Computed values

| formula | symmetry | functional | density of states within about 0.2 eV of the Fermi level [states/eV per atom] | mean Fermi velocity [10⁵ m/s] |
|---|---|---|---|---|
| MgIn | R-3m, No. 166 | LDA | 0.361 | 12.44 |